{"formula": "AlGaSc2N4", "sg": "P4/mmm", "case": "under 4.5 GPa", "xc": "GGA-PBEsol", "lowest optical phonon at the zone centre (negative if imaginary) [cm⁻¹]": 128.9}
{"formula": "Ni2RuMo", "sg": "I4/mmm", "xc": "PET-OMat-S (machine-learned potential)", "lowest optical phonon at the zone centre (negative if imaginary) [cm⁻¹]": 111.7}
{"formula": "Hf2CaSrO6", "sg": "Pmc21", "xc": "r²SCAN", "lowest optical phonon at the zone centre (negative if imaginary) [cm⁻¹]": 87.77, "mean electronic relative permittivity": 4.085, "long-wavelength refractive index (mean over directions)": 2.021}
{"formula": "Al5CoLa", "sg": "P4/mmm", "xc": "PET-OMat-S (machine-learned potential)", "lowest optical phonon at the zone centre (negative if imaginary) [cm⁻¹]": 117.8}
{"formula": "InRhTi4", "sg": "P4/mmm", "xc": "r²SCAN", "lowest optical phonon at the zone centre (negative if imaginary) [cm⁻¹]": 99.09}
{"formula": "HgZnTe2", "sg": "P3m1", "xc": "r²SCAN", "lowest optical phonon at the zone centre (negative if imaginary) [cm⁻¹]": 26.50, "mean lattice thermal conductivity at 300 K [W/(m K)]": 1.830, "lattice thermal conductivity across the c axis at 300 K [W/(m K)]": 2.031, "mean lattice thermal conductivity at 300 K with a single isotope of each element [W/(m K)]": 1.845}
{"formula": "hexagonal Mn3Ge", "case": "+2.4% (0001) biaxial strain, out-of-plane dimension fixed", "xc": "r²SCAN", "lowest optical phonon at the zone centre (negative if imaginary) [cm⁻¹]": 102.5}
{"formula": "NiAs-type SnCu", "sg": "P63/mmc", "xc": "DFT-LDA", "lowest optical phonon at the zone centre (negative if imaginary) [cm⁻¹]": 116.2}